monoclinic ordered Cs₀.₅K₁.₅TlBr₃ [C2/m]; r2SCAN+rVV10; Vzz(Cs) 2.83 ×10²¹ V/m²; EFG asymmetry parameter η at the Cs site 0.94; unsigned quadrupole coupling constant (QCC) of Cs 0.234 MHz; highest nuclear quadrupole resonance frequency of cesium 0.045 MHz; Vzz(Tl) -1.73 ×10²¹ V/m²; EFG asymmetry parameter η at the Tl site 0.22
CaAgSeBr [R-3m]; r2SCAN+rVV10; Vzz(Se) 5.41 ×10²¹ V/m²; EFG asymmetry parameter η at the Se site 0.00; Vzz(Br) -3.06 ×10²¹ V/m²; EFG asymmetry parameter η at the Br site 0.00; unsigned quadrupole coupling constant (QCC) of Br 22.9 MHz; highest nuclear quadrupole resonance frequency of bromine 11.4 MHz
orthorhombic Pd₁₄AgGe [Amm2]; r2SCAN; Vzz(Ag) 5.29 ×10²¹ V/m²; EFG asymmetry parameter η at the Ag site 0.05; Vzz(Ge) 2.70 ×10²¹ V/m²; EFG asymmetry parameter η at the Ge site 1; unsigned quadrupole coupling constant (QCC) of Ge 12.8 MHz; highest nuclear quadrupole resonance frequency of germanium 1.95 MHz
cubic Ca₃Fe₄Ge₄ [I4̄3m]; r2SCAN; Vzz(Ca) -4.89 ×10²¹ V/m²; EFG asymmetry parameter η at the Ca site 0.00; unsigned quadrupole coupling constant (QCC) of Ca 4.82 MHz; highest nuclear quadrupole resonance frequency of calcium 1.03 MHz; Vzz(Fe) -4.78 ×10²¹ V/m²; EFG asymmetry parameter η at the Fe site 0.00
GaIrO4 [P21/c]; r2SCAN; Vzz(Ga) 6.56 ×10²¹ V/m²; EFG asymmetry parameter η at the Ga site 0.57; unsigned quadrupole coupling constant (QCC) of Ga 27.1 MHz; highest nuclear quadrupole resonance frequency of gallium 14.3 MHz
hexagonal YFe₃Si₂ [P6/mmm]; r2SCAN; Vzz(Y) 0.02 ×10²¹ V/m²; Vzz(Fe) -1.81 ×10²¹ V/m²; EFG asymmetry parameter η at the Fe site 0.78; Vzz(Si) -4.57 ×10²¹ V/m²; EFG asymmetry parameter η at the Si site 0.00
monoclinic Ba₄SrAg₂ [P2₁/m]; r2SCAN; Vzz(Sr) 2.42 ×10²¹ V/m²; EFG asymmetry parameter η at the Sr site 0.21; unsigned quadrupole coupling constant (QCC) of Sr 17.8 MHz; highest nuclear quadrupole resonance frequency of strontium 2.96 MHz
BaIrCu2 [R3m]; r2SCAN; Vzz(Ba) -14.5 ×10²¹ V/m²; EFG asymmetry parameter η at the Ba site 0.00; unsigned quadrupole coupling constant (QCC) of Ba 82.6 MHz; highest nuclear quadrupole resonance frequency of barium 41.3 MHz